Computed values

compound, theory, remark, bond dissociation energy at 0 K [eV]
reaction WCl(OH)(g) → WCl(g) + OH(g), PBE0-D3(BJ)//ωB97X-D3(BJ), not checked against measurements; a ground state's spin is unsure, 4.73